formula	symmetry	functional	inverse range of the screening [Å⁻¹]
strontium amide	P2₁/c, monoclinic	a fit to the RPA's screening (on r2SCAN's bands)	1.28
WSi₂N₄	R3m, rhombohedral	a fit to the RPA's screening (on r2SCAN's bands)	1.43